Computed values

* Al2O5Si [Pnnm, No. 58], In incorporated on the Al sublattice (In_Al) (6-fold site), 1/8 substitution: hybrid DFT (HSE06) calculated max. energy gap near EF 6.235 eV, calculated HOMO-LUMO energy gap ΔEHL 6.235 eV [experiment: undoped Al2O5Si (andalusite, Pnnm): band gap = 9.2 eV (300 K, normal-incidence specular reflectance)]
* SiSnZr3 [Cmmm, No. 65]: DFT (LDA) (remark: doubtful: it includes the strain energy of another functional's geometry) formation energy from the elements -0.75 eV/atom